With PET-OMat-S (machine-learned potential), we obtain for Mo3Cr2 [P4/mmm] a c44 of 85.02 GPa, a polycrystalline Poisson's ratio ν (Hill average) of 0.308, a longitudinal sound speed in the polycrystalline material of 6.377 km s⁻¹, a transverse sound velocity vt of the polycrystalline aggregate of 3.361 km s⁻¹ and a Debye temperature from elastic wave velocities of 462.5 K. Calculations on Pd8Ag [I4/mmm] (+3.6% biaxial strain in the (001) plane) with r2SCAN yield an out-of-plane strain normal to (001) of -5.590 %.